CoPtNi3Al3 [P4mm, tetragonal] by MS-PBEl => N(E) within ~0.2 eV of EF 0.581 states/eV per atom
InCdCrBr6 [P312] by SevenNet-l3i5 (machine-learned potential) => average volume per atom 33.0 Å3/atom
Sr2In6Si [P-3m1] by DFT (LDA) => average volume per atom 25.4 Å3/atom
KLuTe2 [R-3m, rhombohedral] by PBEsol+SOC => average electron effective mass 0.42 m₀
Zn2HgSe2Te [Cm, monoclinic] by DFT-r2SCAN => computed minimum direct energy gap 0.709 eV
In3AuAl3Ge2 [P-62m] by DFT-PBEsol => average volume per atom 19.7 Å3/atom
Ba2AgAl [R3m, rhombohedral] by HISS => N(E) within ~0.2 eV of EF 0.556 states/eV per atom, ⟨vF⟩ 3.501 10⁵ m/s
UO3 [P212121], +1.8% shear strain between [100] and [010] by LDA+U => strain-induced change in total energy 1.319 meV per atom, shear stress 1.792 GPa
Ce2MnIr2 [C2/m, monoclinic] by DFT-PBEsol => average nearest-neighbor distance at the 15-coordinate Ce site 3.235 Å
Ni2PtAl3 [P3m1] by DFT-HSE06 => average volume per atom 13.5 Å3/atom
ScNbO4 [C2/c] by DFT-r2SCAN => shortest interatomic distance involving Nb 1.863 Å
TaNi7 [Fm-3m, cubic] by DFT (LDA) (remark: doubtful) => largest single-site spin moment (m_max) 0.000 μB